Computed values

| Formula | Space group | Theory | ΔE_mix vs. Pm-3n Mo3Si and Pm-3n W3Si [meV atom⁻¹] |
|---|---|---|---|
| Mo3W3Si2 | R32 | RPA@r2SCAN | -7.410 |